With PBEsol ΔSCF on r2SCAN+rVV10 geometries, we obtain for a Ge atom (in GeH3; bonded to 3 H, and to O of the surface) of reacted GeH4 (split into GeH3 (on O) and H (on Hf)) on clean monoclinic HfO2(001) slab (coverage 0.95 per nm²) (remark: not checked against measurements; the surface is metastable, as it has a lower form; a 3p hole stands in for the 3d one; other products may be lower) a Ge 3d5/2 chemical shift referenced to the germanium atom bonded to 4 H in the free GeH4 molecule of -0.28 eV.